Calculated properties

tetragonal K2TeO4 [I4/mmm] was studied in SevenNet-l3i5 (machine-learned potential), where its GH equals 36.74 GPa, its modulus of elasticity (Hill average) equals 89.95 GPa, its c11 equals 175.1 GPa, its c12 equals 15.46 GPa, its c13 equals 18.09 GPa and its c33 equals 73.05 GPa.

Within HSE12s, tetragonal Ti2FeIr2PdAl2 [P-4m2] (+2% biaxial strain in the (001) plane, other dimensions held) is found to have a computed band gap of 0.00 eV.